- defective BaZrO3 in the perovskite structure with 1 O vacancy and 1 Zr-site Ba per 8 f.u., lowest-energy configuration found, zero stress, space group P1, pseudocubic axes with a ≤ b ≤ c: DFT (LDA) (remark: not checked against measurements; includes local shifts around the defects) average polar displacement of Zr along a 0.108 Å, b component of the average Zr polar displacement 0.034 Å, average polar displacement of Zr along c 0.014 Å